Simulation summary

MoCrRuPt (Pmmm, no. 47) | r2SCAN meta-GGA | field gradient's asymmetry (Mo): 0.46 | highest NQR line (Mo): 0.318 MHz
La2RhIr3Ga4 (P-4m2, no. 115) | r2SCAN meta-GGA | field gradient's asymmetry (La): 0.26